Computed values

With PBEsol, we obtain for Rb4PdPtH4 in Cmmm (remark: without LO-TO splitting) a highest zone-center phonon frequency of 1965 cm⁻¹.